{"compound": "pristine W(110)", "system": "reaction MoCl5 → MoCl4* + Cl* at a full inhibitor layer of 1-hexene (bound by BuCHCH2 → C6H11* + ½ H2; 3.4 per nm²), supercell area 1.48 nm², p_gas = 10 Pa", "method": "transition-state theory on r2SCAN+rVV10", "remark": "not checked against measurements; from a constrained structure, not a true saddle; other bonds change too; the inhibitors move aside, over an unknown barrier; the rate leaves out the wait in a deeper state, so may be far too fast; the top may be a constrained point on the way into the layer; with estimated vibrations", "log10 of the rate constant of the reverse reaction in s⁻¹ at 400 °C": -4.0}
{"compound": "clean TiN(100)", "system": "reaction RuO4 → RuO3* + O* at a full inhibitor layer of trimethoxy(propyl)silane (bound by Si(nPr)(OMe)3 → SiC5H13O2* + CH3O*; 1.7 per nm²), supercell area 1.78 nm², p_gas = 10 Pa", "method": "transition-state theory on rev-vdW-DF2//r2SCAN+rVV10", "remark": "not checked against measurements; an unconfirmed saddle; other bonds change too; with estimated vibrations", "log10 of the rate constant of the reverse reaction in s⁻¹ at 250 °C": 9.7, "log10 of the reaction probability per impingement at T = 250 °C": 0.0}
{"compound": "amorphous HfO2 with 6.7 OH per nm²", "system": "reaction O-H* + Hf(OtBu)4 → O-Hf(OtBu)3* + tBuOH (Hf(OtBu)4 = tetrakis(tert-butoxo)hafnium) at a full inhibitor layer of acetylacetone (enol) (bound by Hacac + OH* → C5H7O2* + H2O; 3.3 per nm²), less one molecule per cell,, 1.19 nm² cell, gas at 10 Pa", "method": "transition-state theory on HSE06-D3(BJ)//r2SCAN+rVV10", "remark": "not checked against measurements; a surface atom is drawn up, over an unknown barrier; an unconfirmed saddle; one patch of a glass that a learned potential made; with estimated vibrations", "log10 of the rate constant of the reverse reaction in s⁻¹ at 250 °C": 9.9, "log10 of the reaction probability per impingement at T = 250 °C": -22.4}
{"compound": "a-SiO2 slab with 4.1 surface OH per nm²", "system": "reaction [C4H10O2Si]H* + HfCp(NMe2)3 → [C4H10O2Si]Hf(C5H5)(NMe2)2* + HNMe2 (HfCp(NMe2)3 = (cyclopentadienyl)tris(dimethylamido)hafnium) at a full inhibitor layer of butyltrihydroxysilane (bound by Si(nBu)(OH)3 + H* → SiC4H11O2* + H2O; 2.8 per nm²), less one molecule per cell,, supercell area 1.45 nm², p_gas = 10 Pa", "method": "transition-state theory on r2SCAN+rVV10", "remark": "not checked against measurements; one patch of a glass that a learned potential made; the slab has a lower form; with estimated vibrations", "log10 of the rate constant of the reverse reaction in s⁻¹ at 250 °C": 6.6, "log10 of the reaction probability per impingement at T = 250 °C": 0.0}
{"compound": "pristine Cu(111)", "system": "reaction Hf(NMe2)4 → C8H23HfN4* + H* (by C-H scission; Hf(NMe2)4 = tetrakis(dimethylamido)hafnium) at a full inhibitor layer of thiophene (bound by thiophene → C4H3S* + ½ H2; 4.7 per nm²), less one molecule per cell,, supercell area 1.48 nm², p_gas = 10 Pa", "method": "transition-state theory on r2SCAN+rVV10", "remark": "not checked against measurements; a product has no bond to the surface, and might desorb; with estimated vibrations", "log10 of the rate constant of the reverse reaction in s⁻¹ at 250 °C": 9.8}
{"compound": "a-Al2O3 slab with 7.2 surface OH per nm²", "system": "reaction O-H* + Hf(MeCp)2Me(OMe) → O-Hf(MeCp)2(OMe)* + CH4 (Hf(MeCp)2Me(OMe) = methoxo(methyl)bis(methylcyclopentadienyl)hafnium), supercell area 2.22 nm², p_gas = 10 Pa", "method": "transition-state theory on optB88-vdW//r2SCAN+rVV10", "remark": "r2SCAN+rVV10 missed its lab check on sticking probabilities; one patch of a glass that a learned potential made; the slab has a lower form", "log10 of the rate constant of the reverse reaction in s⁻¹ at 250 °C": -10.0, "log10 of the reaction probability per impingement at T = 250 °C": -1.3}
{"compound": "pristine Ru(0001)", "system": "reaction Hf(NMe2)4 → C8H23HfN4* + H* (by C-H scission; Hf(NMe2)4 = tetrakis(dimethylamido)hafnium) at a full inhibitor layer of (dimethylamino)trimethylsilane (bound by SiMe3(NMe2) → SiC5H14N* + ½ H2; 1.9 per nm²), less one molecule per cell,, supercell area 1.57 nm², p_gas = 10 Pa", "method": "transition-state theory on rev-vdW-DF2//r2SCAN+rVV10", "remark": "not checked against measurements; an unconfirmed saddle; the inhibitors move aside, over an unknown barrier; with estimated vibrations", "log10 of the rate constant of the reverse reaction in s⁻¹ at 250 °C": 3.5, "log10 of the reaction probability per impingement at T = 250 °C": 0.0}
{"compound": "pristine Mo(110)", "system": "reaction Ru(C6H6)(chd) → Ru(C6H6)* + chd* (Ru(C6H6)(chd) = (benzene)(1,3-cyclohexadiene)ruthenium), supercell area 1.12 nm², p_gas = 10 Pa", "method": "transition-state theory on r2SCAN+rVV10", "remark": "this method missed its lab check on sticking probabilities; from a constrained structure, not a true saddle; with estimated vibrations", "log10 of the rate constant of the reverse reaction in s⁻¹ at 250 °C": 4.1}
{"compound": "hydroxylated monoclinic ZrO2(-111), with 4.5 bridging OH per nm²", "system": "reaction [C4H10O3P]H* + MoO2Cl2 → [C4H10O3P]MoO2Cl* + HCl at a full inhibitor layer of butylphosphonic acid (bound by BuPO3H2 + OH* → PC4H10O3* + H2O; 4.5 per nm²), 1.33 nm² cell, gas at 10 Pa", "method": "transition-state theory on ωB97M-V//r2SCAN+rVV10", "remark": "not checked against measurements; a chelated product may be lower; an unconfirmed saddle; the reference layer relaxed to a lower form; with estimated vibrations", "log10 of the rate constant of the reverse reaction in s⁻¹ at 400 °C": 8.3}